Calculated properties

## uranium diantimonide (P4/nmm), uniaxially strained by +1.5% along [110]
HSE06 hybrid DFT results
net magnetic moment: 0.00 μB per atom

## NbCo6Ti5 (Cmmm), at 8 GPa
r2SCAN meta-GGA results
net magnetic moment: 0.54 μB per atom

## CaCoOS (Cmc2$_{1}$)
DFT (PBEsol) results
net magnetic moment: 0.00 μB per atom

## Fe$_{3}$Ge$_{5}$Se$_{2}$Te$_{6}$ (Cm)
DFT (PBEsol) results
net magnetic moment: 0.33 μB per atom

## Ti$_{3}$VCo$_{4}$ (P4/mmm)
DFT (PBEsol) results
net magnetic moment: 0.52 μB per atom

## Fe$_{6}$CoNi$_{5}$ (P2/m), under 3 GPa pressure
r2SCAN meta-GGA results
net magnetic moment: 1.78 μB per atom

## Mg$_{5}$MnS$_{6}$ (C2/m)
DFT-LDA results
net magnetic moment: 0.42 μB per atom

## Rh$_{3}$Co$_{5}$ (Pmm2)
DFT (PBEsol) results
net magnetic moment: 1.19 μB per atom

## Co3AuN (P-4m2)
MGGAC results
remark: not the ground state
net magnetic moment: 0.00 μB per atom

## Nb$_{2}$Mn$_{2}$FeAl (Cmcm)
HISS results
net magnetic moment: 1.05 μB per atom

## MnPdSeS3 (Cm), -0.8% uniaxial strain along [010]
M06-SX results
net magnetic moment: 0.50 μB per atom

## L12 Fe3Al (Pm-3m)
DFT (PBEsol) results
net magnetic moment: 1.69 μB per atom
observed: Fe3Al (Fm-3m): saturation moment per atom 1.3 μB